Calculated properties

compound & symmetry & functional & remark & E$_f$ [eV atom⁻¹] & experiment \\
\hline
TaNbN2 & P4/mmm & DFT-LDA & - & -1.4 & - \\
SnSiGe2 & Pmm2 & DFT (r2SCAN) & - & 0.1 & - \\
FeSi$_2$ & No. 123 & DFT (PBE) & - & -0.4 & formation enthalpy -77.8 kJ/mol (tetragonal) \\
Bi$_2$InSbTe$_6$ & No. 160 & r2SCAN+rVV10 & doubtful: it includes the strain energy of another functional's geometry & -0.2 & - \\
TaPtSe$_4$ & No. 10 & PBE+D3(BJ) & - & -0.4 & - \\
CoRu$_3$Si$_8$ & No. 47 & r2SCAN+rVV10 & doubtful: it includes the strain energy of another functional's geometry & -0.3 & - \\
Ba2AlNbO6 & P4/mmm & AM05 & doubtful: it includes the strain energy of another functional's geometry & -2.9 & - \\
ordered Mg$_{0.5}$Zn$_{0.5}$Te & No. 8 & DFT (r2SCAN) & doubtful: it includes the strain energy of another functional's geometry & -0.8 & - \\
La$_3$YO$_6$ & No. 148 & SevenNet-0 (machine-learned potential) & - & -3.5 & - \\
HfMoN$_2$ & No. 187 & DFT (PBE) & - & -0.8 & - \\
ordered Si$_{0.5}$Ge$_{0.5}$ & No. 194 & DFT (PBEsol) & doubtful: it includes the strain energy of another functional's geometry & 0.3 & - \\
ordered Mg$_{0.5}$Zn$_{0.5}$WO$_4$ & No. 3 & DFT (PBEsol) & - & -2.3 & - \\